Crystal  Space group  Case  Method  Remark  Specific surface energy [J/m2]
ScZrIn  I4mm  (100) surface, 4.9 Å film  vdW-DF2  doubtful: it includes the strain energy of another functional's geometry  1.22